Simulation summary

β-MgMoO4; DFT-r2SCAN; bulk elastic modulus 94 GPa
NdAsO3 [Pnma]; DFT-HSE06 (remark: 4f levels left out); computed band gap 3.65 eV
orthorhombic Mg7Co2O9 (magnesium cobalt oxide) [Cmmm]; r2SCAN+U; cell volume per atom 9.4 Å3/atom
tetragonal Be2SbI [I-42d]; G0W0 with spin-orbit coupling; computed band gap 2.65 eV
monoclinic UW9O30 (uranium tungsten oxide) [P2/c]; DFT-HSE06; cell volume per atom 14.0 Å3/atom
orthorhombic In4Se3 (indium selenide) [Pnnm]; r2SCAN+rVV10; formation energy per atom -0.55 eV per atom
monoclinic Mg2Sb3I [C2/c]; r2SCAN+rVV10; elastic shear modulus 14 GPa; Young's modulus E 35 GPa
monoclinic Rb3LuH6 (rubidium lutetium hydride) [P21/c], (101) slab; DFT-r2SCAN (remark: about 1.0 eV more on a face of like energy); ionization potential (semilocal DFT) 4.16 eV; E_vac − E_CBM (semilocal DFT) 0.68 eV